Simulation summary

Q: What does HISS+SOC give for Sr3La2O6 (I4/mmm)?
A: The computed smallest direct gap is 3.773 eV.

Q: What does GW (G₀W₀@HSE06) give for Al2BP3 (P3m1) (ε_[0001] = +3%, uniaxial)?
A: The computed smallest direct gap is 2.520 eV.

Q: What does hybrid DFT (HSE06) give for CdAu2F8 (C2/m)?
A: The computed smallest direct gap is 3.845 eV.

Q: What does hybrid DFT (HSE06) give for InGa5As6 (P-4m2)?
A: The computed smallest direct gap is 1.102 eV.

Q: What does DFT (LDA) give for LiSr2CuSb2 (P-6m2) (cell parameters taken from LiSr2CuAs2) (remark: doubtful: the gap is so narrow that the bands may be crossed or inverted)?
A: The computed smallest direct gap is 0.428 eV.

Task: estimate the rev-vdW-DF2 result for GeH3Cl (Cmc21) (at a pressure of 3 GPa).
Answer: computed smallest direct gap 4.432 eV

Q: What does hybrid DFT (HSE06) give for Ba2Sr2As2O (I4/mmm)?
A: The computed smallest direct gap is 1.208 eV and the mh* (harmonic average over directions) is 0.309 m0.

Q: What does hybrid DFT (HSE06) give for ordered Ge0.25Si0.75O2 (P2/m)?
A: The computed smallest direct gap is 6.098 eV.